Simulation summary

SevenNet-0+D3(BJ) (machine-learned potential) predicts that Al$_{2}$LaO$_{6}$Y (space group #121) (-1.6% [100] uniaxial strain) has an energy relative to the unstrained cell of 2.235 meV/atom and a uniaxial stress, positive in tension of -4.311 GPa.
BLYP predicts that TaV2MoCN3 (space group P3m1) (+2.4% biaxial strain in the (0001) plane) (remark: doubtful: it includes the strain energy of another functional's geometry) has an energy relative to the unstrained cell of -9.146 meV/atom.
MACE-MPA-0 (machine-learned potential) gives CrNbN2 (space group P4/mmm) (+1.6% uniaxial strain along [001]) an energy relative to the unstrained cell of 2.952 meV/atom and a uniaxial stress, positive in tension of 5.687 GPa.
PET-OMat-S (machine-learned potential) predicts that ordered ScIn$_{0.5}$Ga$_{0.5}$S$_{3}$ (space group #8) (biaxial ε$_{∥}$ = +1%, (001) plane) has an energy relative to the unstrained cell of 0.988 meV/atom and a mean in-plane stress, positive in tension of 0.701 GPa.
rigid-ion Morse (force field) predicts that Mg$_{3}$MnO$_{4}$ (space group #12) (-0.75% [001] uniaxial strain) has an energy relative to the unstrained cell of 0.409 meV/atom and a uniaxial stress, positive in tension of -1.776 GPa.
MACE-MPA-0+D3(BJ) (machine-learned potential) gives MoSSe (space group #187) (-2.4% biaxial strain parallel to (0001), zero out-of-plane strain) an energy relative to the unstrained cell of 21.22 meV/atom and a mean in-plane stress, positive in tension of -7.926 GPa.
GGA-PBE gives ordered LiTa$_{0.5}$Nb$_{0.5}$O$_{3}$ (space group #148) (+2.4% axial strain along [1$\bar{1}$00] at fixed cross-section) an energy relative to the unstrained cell of 4.554 meV/atom and a uniaxial stress, positive in tension of 5.979 GPa.
GGA-PBEsol gives ordered Ta$_{0.25}$Nb$_{0.75}$P (space group #5) (+2% axial strain along [100] at fixed cross-section) an energy relative to the unstrained cell of 8.192 meV/atom and a uniaxial stress, positive in tension of 8.579 GPa.